When Ti at the symmetric Σ9 (114)[1-10] tilt GB in Rh (fcc) (substitutional at Rh site, 0.82 solute atoms/nm²) is calculated with LAK + Landauer transport (remark: the same calculation in r2SCAN missed its lab check on pure metals' clean boundaries; may not be converged), the solute contribution to the specific grain boundary resistance is 0.039 fΩ m², the ASR (area-specific resistance) is 0.438 fΩ m², the mean electron reflection probability is 51.2 % and the area-normalised Landauer conductance, G/A is 1.168 ×10¹⁵ S/m². We ran RPBE on an isolated Co adatom on Ag(111) under 1.5% biaxial compressive strain (remark: the same calculation in r2SCAN+rVV10 missed its lab check on metal adatoms) and found that its adatom binding energy relative to the free atom (negative = bound) is -1.813 eV. When the Si–N bond-breaking reaction between OH⁻ and a cluster mimicking silicon nitride (Si(NH2)2(OH)-NHSiH3) under aqueous conditions (4 additional explicit H₂O, etchant at 1 mol L⁻¹, associative reaction path) is calculated with PBE0-D3(BJ)/SMD//B3LYP-D4 (remark: this method missed its lab check), the Gibbs free energy of the reactant complex relative to the separated reactants at 25 °C is -10.5 kJ/mol, the G(TS1) − G(separated reactants) for Si–O formation at 25 °C is 50.3 kJ/mol, the Gibbs free energy of the first intermediate (adduct) relative to the separated reactants at 25 °C is 21.2 kJ/mol, the G(TS2) − G(separated reactants) for H transfer at 25 °C is 31.2 kJ/mol, the ΔG(separated reactants → adduct Int2) at 25 °C is 2.8 kJ/mol and the Gibbs energy ΔG at 25 °C of the third intermediate (an adduct) referenced to infinitely separated reactants is 41.5 kJ/mol. When an In atom (bonded to 6 O; 3.94 Å from the defect) at an O vacancy holding one H (charge +1; as H on metal; the missing O was bonded to 3 In and 1 Zn; nearest metals Zn at 2.0 Å, In at 2.1 Å, In at 2.2 Å, In at 2.8 Å and In at 3.5 Å) in amorphous InZnO_x (In/Zn = 2/1) is calculated with LAK on r2SCAN geometries (remark: such values missed their lab check, which had only other elements; a learned potential made the glass), the C_Q (e²qQ/h) of ¹¹⁵In is 221 MHz. We ran LAK on r2SCAN geometries on a Ga atom (bonded to 4 O; 3.54 Å from the defect) at an O vacancy with one H 2.5 Å away (charge -1; as H on metal; the missing O was bonded to 1 Ga and 2 Zn; the metals nearest to the vacant site are Zn at 1.3 Å, Ga at 1.7 Å, Ga at 2.8 Å, Zn at 2.9 Å and Zn at 3.4 Å) in amorphous oxide with a metal composition of In:Ga:Zn = 1:3:6 (remark: such values missed their lab check; a learned potential made the glass; metals trap two of the electrons, and in HSE06 such forms are almost never as stable as charge +1) and found that its ⁷¹Ga quadrupole coupling constant (C_Q) is 12.3 MHz. When one impact of a neutral 25 eV Ar atom on α-cristobalite SiO2(101) with 4.9 single silanols per nm², after adding 4.9 HCl per nm² (incident along the normal, on a line that passes 1.69 Å from H 0.7 Å above the top and 1.79 Å from O at the top, slab at 0 K, depths below the host's highest atom, negative above it) is calculated with r2SCAN molecular dynamics (remark: one trajectory, not a mean), the kinetic energy of the projectile at t = 36.9 fs is 22.35 eV, the kinetic energy of the projectile at t = 43.1 fs is 20.59 eV, the kinetic energy of the projectile at t = 66.5 fs is 3.44 eV, the kinetic energy of the projectile at t = 147.5 fs is 2.92 eV, the kinetic energy of the projectile at t = 210.5 fs is 3.09 eV and the kinetic energy of the projectile at t = 277.7 fs is 2.83 eV. We ran HSE06 on r2SCAN+rVV10 geometries on the polar o-phase of ZrO2 (Pca2₁) ((101) film, +1% biaxial strain, homogeneous switching with exchange of the polar and spacer layers) (remark: another path to the same state is lower) and found that its computed energy band gap (at the transition state) is 6.0 eV. We ran r2SCAN on HSE06 geometries on the Si–As complex (Si_C–As_Si) in 4H-SiC in P6_3mc (4H polytype, charge 0, spin 1/2, on the hexagonal site of C and the quasi-cubic site of Si, about Cs symmetry, nucleus: C with 4 Si at 1.89 Å, 3.56 Å from the atom with the most spin, mean of 2 alike) (remark: this charge is never the stable one) and found that its atomic spin population (Voronoi partitioning) is 0.006 electrons. We ran r2SCAN molecular dynamics on the recoil ejection of Hf from the surface of fluorinated monoclinic HfO2(001), with 7.6 bridging F per nm² (kick 50° from the outward normal at a random open azimuth to the Hf atom, which has 4 Hf-O and 2 Hf-F bonds to the surface and lies 1.13 Å below the highest atom, 1.06 nm² cell at 0 K, one trajectory after a recoil of 36.23 eV, the departing fragment being the kicked atoms with any ligands that hung on them, less any that have broken away) (remark: may be off, as the trajectory didn't conserve energy well) and found that its peak retarding force on the leaving fragment is 7.52 eV/Å and its upward displacement of the departing fragment at the peak retarding force is 2.36 Å. When WC in P-6m2 (WC-type structure, under a constant hydrostatic pressure of 4 GPa, in shear on (0001) along [1-100], other stresses relaxed, stress and strain counted from the hydrostatic state) is calculated with r²SCAN, the d_min(W–C) at peak stress (neighbor pairs of the unstrained lattice) is 2.07 Å and the maximum W–C bond length at peak stress (bonds as defined in the unstrained crystal) is 2.48 Å. When the vacancy–La complex (Va_O–La_Zr) in tetragonal ZrSiO4 in I4_1/amd (charge +2, spin 1/2, about C1 symmetry, nucleus: La with 7 O at 2.28 to 2.44 Å, part of the defect, 4.85 Å from the atom with the most spin) is calculated with r2SCAN on HSE06 geometries (remark: the defect's images may have set the spin's place; the isotropic part lacks core polarization), the isotropic part of the ¹³⁹La hyperfine tensor is 18.7 MHz and the anisotropic ¹³⁹La hyperfine coupling constant b (A∥ = a + 2b) is 12.1 MHz. We ran ωB97X-D3(BJ) on the protonolysis reaction Sn(CH3)4 + CH3C(O)OH → Sn(CH3C(O)O)(CH3)3 + CH4 in the gas phase and found that its Sn–O internuclear separation for the new bond in the first-listed product is 2.06 Å, its first-product Mayer bond order for the newly created Sn–O bond is 0.78, its Hirshfeld charge of Sn in the first product is 0.59 e, its length of the new hydrogen–carbon bond in the second reaction product is 1.10 Å and its H-C Mayer BO (bond formed, product 2) is 1.00.